Computed values

## HfSnO4 (P-4m2)
PBE results
remark: doubtful: it includes the strain energy of another functional's geometry
formation enthalpy: -2.4 eV/atom

## B2AsSb (P-4m2, #115)
RPBE+D3 results
formation enthalpy: 0.2 eV/atom